DFT results

Within PBEsol on r²SCAN+rVV10 geometries, Bi/Na-substituted SrHfO3 in the perovskite structure (1 Sr-site Bi and 1 Sr-site Na per 8 f.u.) (lowest-energy config. found, stress = 0, SG P1, pseudocubic a ≤ b ≤ c) (remark: not checked against measurements; functionals give different space groups) is found to have a ⟨Z*aa⟩ of Sr of 2.49 e, an average Z*bb(Sr) of 2.55 e, a ⟨Z*cc⟩ of Sr of 2.54 e, a ⟨Z*aa⟩ of Bi of 4.72 e, an average Z*bb(Bi) of 3.92 e and a ⟨Z*cc⟩ of Bi of 4.22 e.

perovskite SrZrO3 with 1 Zn for Sr in 8 formula units (stress-free, space group Pm, pseudocubic axes a ≤ b ≤ c) was studied in PBEsol on r²SCAN+rVV10 geometries (remark: not checked against measurements), where its ⟨Z*aa⟩ of Sr equals 2.48 e, its average Z*bb(Sr) equals 2.47 e, its ⟨Z*cc⟩ of Sr equals 2.51 e, its ⟨Z*aa⟩ of Zn equals 2.34 e, its average Z*bb(Zn) equals 2.22 e and its ⟨Z*cc⟩ of Zn equals 1.83 e.

perovskite SrZrO3 with 2 Sn for Zr in 8 formula units (one quasi-random cell, stress-free, space group P21/m, pseudocubic axes a ≤ b ≤ c) was studied in PBEsol on r²SCAN+rVV10 geometries (remark: not checked against measurements), where its ⟨Z*aa⟩ of Sr equals 2.46 e, its average Z*bb(Sr) equals 2.53 e, its ⟨Z*cc⟩ of Sr equals 2.52 e, its ⟨Z*aa⟩ of Sn equals 4.38 e, its average Z*bb(Sn) equals 4.54 e and its ⟨Z*cc⟩ of Sn equals 4.61 e.